Simulation summary

According to RPBE, an isolated Al adatom on Ni(111) under 1.5% biaxial tensile strain has a shortest distance to an Ni atom at the transition state of the lowest-barrier hop of 2.30 Å, a z_TS − z_top(clean) for the lowest-barrier hop of 1.81 Å, a Bader charge in the transition state (TS) of the easiest hop of 0.91 e and a magnitude of the Hirshfeld atomic spin population N↑ − N↓ of the adatom at the easiest hop's saddle point of 0.08 μB.